Computed values

ScCrO4 (Cmcm), Mn substituting for Cr, 1 in 6 by HSE12s -> total spin moment per cell 7 μ_B, largest atomic spin magnetic moment 1.758 μ_B
tetragonal Ca3Pt4Ga4 (#121), neutral Ca vacancy defect (site 1 of 2), 33-atom cell, from the pure elements by HSE06 (remark: doubtful: it includes the strain energy of another functional's geometry) -> defect formation energy 2.59 eV
Y5Zn2Bi (I4/mcm), Li substituting for Zn, 1 in 8 by BEEF-vdW -> DOS within ~0.4 eV of E_F 1.016 states/eV per atom
monoclinic VNbO4 (110) (#12), 3.7 Å film by PBEsol -> surface energy per unit area 0.65 J m⁻²
orthorhombic ordered Sr0.25Ca0.75Ag (#25), Zn substitutional on Ag (next to 2 Ag, 6 Ca and 1 Sr), 1 in 16 by r2SCAN+SOC -> DOS within ~0.4 eV of E_F 0.548 states/eV per atom
CaZrNi2Sb2 (R3m), (11-20) surface, 8.7 Å film by LDA+U (remark: doubtful: it includes the strain energy of another functional's geometry) -> surface energy per unit area 1.49 J m⁻²
dittmarite-type KH2NiPO5 (100), 5.5 Å film by HSE06 -> net magnetic moment μ 0.20 μB per atom
monoclinic Bi2In3SbTe9 (#8), free-standing 2D crystal, 2 layers by r2SCAN+D3(BJ) (remark: doubtful) -> valence band maximum below the vacuum level 5.31 eV
monoclinic In4Sn5 (#12) by PBEsol -> enthalpy of formation -0.01 eV atom⁻¹
tetragonal TiVZn4 (#123) by LDA (VWN) -> calculated E_gap 0.00 eV
tetragonal Ca3La4 (#139) by PBEsol -> lowest zone-centre optic mode frequency (negative when imaginary) 30.35 cm-1
tetragonal ordered Ta0.1Nb0.9 (110) (#123), 4.6 Å film by r²SCAN -> surface energy per unit area 2.26 J m⁻²